crystal & symmetry & functional & result \\
\hline
monoclinic Ba$_3$BiPd$_2$O$_9$ & C2/c & r2SCAN & nearest neighbours (Pd–O) 2.02 Å; nearest neighbours (Bi–O) 2.14 Å; nearest neighbours (Ba–O) 2.74 Å \\
C12H19N3O4 & Pc & r²SCAN+rVV10 & energy above hull 209 meV/atom; cohesive energy 4.55 eV/atom; density 1.37 g/cm³ \\
Rb2PbO3 & Cmc21 & HSE06 & calculated least direct gap 2.75 eV; calculated band gap with spin-orbit coupling 2.74 eV; calculated least direct gap with spin-orbit coupling 2.75 eV \\
triclinic Li$_6$Ac$_2$O$_5$(O$_2$) & P-1 & r2SCAN & energy above hull 40 meV/atom; cohesive energy 4.81 eV/atom; density 5.69 g/cm³; formation energy with spin-orbit coupling -2.382 eV/atom \\
orthorhombic platinum(II) sulfate (PtSO$_4$) & Ibam & r²SCAN+rVV10 shifted to the HSE06 gap & refractive index at 589 nm (along a) 2.01; refractive index at 589 nm (along b) 1.84; refractive index at 589 nm (along c) 2.03 \\
monoclinic KNa$_2$POS$_3$ & Cm & r2SCAN & energy above hull 26 meV/atom; cohesive energy 3.68 eV/atom; density 2.16 g/cm³ \\
hexagonal Mn$_4$AuC$_2$As & P-6m2 & r2SCAN & elastic constant (C11) 271 GPa; elastic constant (C12) 104 GPa; elastic constant (C13) 117 GPa; elastic constant (C33) 271 GPa; elastic constant (C44) 87.7 GPa \\
rhombohedral RbCoAsO$_4$ & R-3 & r²SCAN+U & largest spin moment within a sphere 2.62 μB \\